At the rev-vdW-DF2 level, FeV2Se5 (#63) (remark: the magnetic order is undecided) shows a site magnetic moment (max.) of 1.45 Bohr magnetons, a saturation magnetization of 0.05 T, an absolute DOS spin polarization at EF of 49 % and an energy by which FM order is favored over the best competing order of -1 meV per magnetic atom.
According to r2SCAN+rVV10, HgAs2 (#164) (no spin) has a ρ of 7.22 g cm⁻³ and an energy of cohesion of 2.25 eV per atom.
At the DFT (r2SCAN) level, the (2 1 0) surface plane of Tm3CdN (#221) shows a work function of 3.0 eV.
At the r2SCAN+D4 level, AgC6O2N2H5S (P21/c) shows a shear modulus of 10 GPa and a Young's modulus of 27 GPa.
At the hybrid DFT (HSE06) level, orthorhombic La2Ti2O7 (#36) shows a calculated direct band gap of 4.61 eV and a calculated E_gap with SO coupling of 4.43 eV. In the lab, La2Ti2O7 (P21) shows an optical gap of 4.0 eV. In the lab, La2Ti2O7 (monoclinic perovskite, P21) shows a band gap of 3.8 eV.
At the hybrid DFT (HSE06) level, CaMgS2 (#156) shows a calculated bandgap energy of 3.8 eV.
At the r2SCAN+rVV10 level, NaHfSb2 (#166) shows a volume of 27 Å^3/atom.
According to DFT (r2SCAN), the (11-1) surface of Tb2Ir2Ge (C2/c) has an adsorption energy E_ads of O at the r2SCAN level of -2.49 eV, an adsorption energy E_ads of C at the r2SCAN level of 2.00 eV and a r2SCAN adsorption energy of C relative to that of O of 4.483 eV.